We ran HSE06 on CoSnTe (cobalt tin telluride) (No. 14) (in the unit cell of RhSnTe) and found that its lowest photon energy hν with α ≥ 10 μm⁻¹ is 0.825 eV, its reflectance at 589 nm is 53.36 %, its index of refraction n for 589 nm light is 4.437, its 589 nm extinction coefficient is 2.914, its index of refraction n for 193 nm light is 0.985 and its 193 nm extinction coefficient is 2.120.

We ran r2SCAN+D3(BJ) on HfS₂ (hafnium sulfide) (No. 194) and found that its lowest photon energy hν with α ≥ 10 μm⁻¹ is 1.718 eV, its reflectance at 589 nm is 31.61 %, its index of refraction n for 589 nm light is 3.258, its 589 nm extinction coefficient is 0.961, its index of refraction n for 193 nm light is 2.523 and its 193 nm extinction coefficient is 1.654. When HfS2 (P-3m1) is measured, the refractive index is 2.49.

We ran HSE06 on CSi (No. 156) and found that its lowest photon energy hν with α ≥ 10 μm⁻¹ is 5.714 eV, its reflectance at 589 nm is 18.41 %, its index of refraction n for 589 nm light is 2.503, its 589 nm extinction coefficient is 0.000, its index of refraction n for 193 nm light is 3.616 and its 193 nm extinction coefficient is 0.526. In the lab, CSi (P63mc) shows a refractive index of 2.68 (single crystal, single value for birefringent crystal).

We ran HSE06 on ordered Hg₀.₇₅Cd₀.₂₅S (No. 215) and found that its lowest photon energy hν with α ≥ 10 μm⁻¹ is 2.012 eV, its reflectance at 589 nm is 23.08 %, its index of refraction n for 589 nm light is 2.743, its 589 nm extinction coefficient is 0.503, its index of refraction n for 193 nm light is 2.415 and its 193 nm extinction coefficient is 1.125.